Simulation summary

Task: estimate the PBEsol result for PbSb2O6-type calcium metaantimonate (remark: without LO-TO splitting).
Answer: highest-frequency Γ mode without LO–TO splitting 648 cm^-1

Task: estimate the LDA result for Cr3GeO8 (space group Pmmm).
Answer: magnetic moment 0.5 Bohr magnetons per atom